DFT results

SiO<sub>2</sub> (amorphous, free surface OH: 1.4 nm⁻²), etch step (*O)3Si(OH) + HCl(g) → (*O)3SiCl + H2O(g) (HCl replacing OH), Si center with Si-O distances of 1.62, 1.64, 1.64 and 1.66 Å before reaction, 1.62 Å bond cleaved, 1.45 nm² simulation cell | HSE06-D3(BJ)//r2SCAN+rVV10 (remark: one patch of a glass that a learned potential made; one site of one small amorphous model; the surface is metastable, as it has a lower form) | calculated electronic band gap of the thin slab prior to the step, with surface states included: 6.90 eV | highest occupied level of the slab relative to the vacuum level before reaction: -8.95 eV | slab conduction band minimum (CBM) including surface states, relative to vacuum, before reaction: -2.05 eV
otherwise Cl-covered Si(001)-2×1, reaction SnCl2(g) → SnCl2* (addition to dangling bonds; the Sn atom bridges the two sites) at the two atoms of one dimer (bare Si and bare Si), 2.36 nm² cell | HSE06-D3(BJ)//r2SCAN+rVV10 (remark: its k-points omit Γ, so the gap may be too wide) | calculated thin-slab band gap with surface states for the starting surface: 1.56 eV | highest occupied level of the slab relative to the vacuum level before the reaction: -6.31 eV | lowest unoccupied orbital energy of the unreacted slab on the vacuum scale: -4.75 eV | calculated electronic gap of the thin slab model with its surface states after reaction and before any product desorbs: 2.29 eV
amorphous Si<sub>3</sub>N<sub>4</sub> functionalized with NH<sub>2</sub> (4.3/nm²) and NH (4.3/nm²), etch step (*N)2SiF2 + HF(g) → (*N)SiF3 + *NH (HF breaking the Si-N back bond, with a neighbouring group of the surface as the proton's relay; once the site has reacted with 1 HF; the site also has a dative bond to *NH), at the Si that starts bonded to F at 1.64, F at 1.68, N at 1.86, N at 1.96 and N at 1.97 Å, whose 1.86 Å bond breaks, 1.16 nm² cell | HSE06-D3(BJ)//r2SCAN+rVV10 (remark: one patch of a glass that a learned potential made; one site of one small amorphous model; the surface is metastable, as it has a lower form) | calculated electronic band gap of the thin slab prior to the step, with surface states included: 4.63 eV | highest occupied level of the slab relative to the vacuum level before reaction: -5.87 eV | slab conduction band minimum (CBM) including surface states, relative to vacuum, before reaction: -1.24 eV | calculated transition-state bandgap of the thin slab with surface states: 3.71 eV